Computed values

Crystal  Symmetry  Case  Method  Remark  Result
ZnInGa  -  (001)-oriented film, ≈12-Å-thick layer with the outermost Ga substituted by Al, indices in the ordered crystal's lattice basis  HSE03  -  calculated band gap 0.00 eV
TaIr<sub>2</sub>Ga  P4/mmm, tetragonal  -  LDA  -  near-Fermi-level density of states (DOS, window half-width ≈ 0.4 eV) 0.427 states/eV per atom
(110)-oriented HfWO<sub>4</sub> surface  I4<sub>1</sub>md, tetragonal  film thickness 9.6 Å  HSE06  -  calculated band gap 0.33 eV
Ti<sub>4</sub>BiN<sub>2</sub>S  P-6m2, hexagonal  -  PBEsol  -  compression modulus 158 GPa
ScHf2Rh4Zn  R-3m  Hg substituting for Zn, 1 in 4  r2SCAN  -  unit-cell parameter a 4.504 Å; unit-cell parameter c 22.11 Å; average distance from the dopant site to its 14 nearest neighbors 2.964 Å; change in average atomic volume 1.089 %
CaIn<sub>2</sub>SnTe<sub>4</sub>  P2/m, monoclinic  neutral Te self-interstitial, 32-atom host supercell  MGGAC  -  near-Fermi-level density of states (DOS, window half-width ≈ 0.4 eV) 0.342 states/eV per atom
(110)-oriented MgSc<sub>2</sub>Ni surface  P4/mmm, tetragonal  film thickness 4.5 Å  LDA  doubtful: it includes the strain energy of another functional's geometry  E<sub>surf</sub> 1.23 J/m²
TiMo<sub>3</sub>Se<sub>8</sub>  P-6m2, hexagonal  -  MGGAC  -  near-Fermi-level density of states (DOS, window half-width ≈ 0.4 eV) 0.144 states/eV per atom
(110)-oriented MgIrRhAl surface  F-43m, cubic  film thickness 10.7 Å  HSE12s  -  work function Φ 4.44 eV
FrMnO6At  P312  neutral Mn interstitial, 27-atom cell, from the pure elements  PBEsol  not the ground state  E<sub>form</sub> 1.55 eV
Sr2Zn3O5  Immm  -  r2SCAN  -  electron band mass 0.32 mₑ
(110)-oriented ordered HgSe<sub>0.5</sub>Te<sub>0.5</sub> surface  I-42d, tetragonal  film thickness 4.5 Å  r2SCAN  -  average nearest-neighbor distance 2.650 Å; z<sub>max</sub> − z<sub>min</sub> of the slab's atomic positions 2.980 Å; minimum nearest-neighbour distance 2.597 Å
Ti<sub>2</sub>NbZn<sub>3</sub>  P4/mmm, tetragonal  Ta dopant on a Ti site, 1 out of 8  HSE06  -  substitution energy E<sub>sub</sub> 0.29 eV
La<sub>6</sub>In<sub>2</sub>NO  Fm-3m, cubic  neutral interstitial C atom, 40-atom host supercell  HSE06  -  near-Fermi-level density of states (DOS, window half-width ≈ 0.4 eV) 0.392 states/eV per atom
ordered WS<sub>0.5</sub>Te<sub>1.5</sub>  Pm, monoclinic  -  LDA  -  calculated band gap 0.00 eV
ordered Hf<sub>0.6</sub>Zr<sub>0.4</sub>S<sub>1.2</sub>Se<sub>0.8</sub>  P3m1, trigonal  neutral Se vacancy (site 3 of 4), 45-atom host supercell  r2SCAN+D3(BJ)  -  average displacement of first-nearest-neighbor atoms away from the defect site 0.335 Å; maximum host-atom displacement 0.358 Å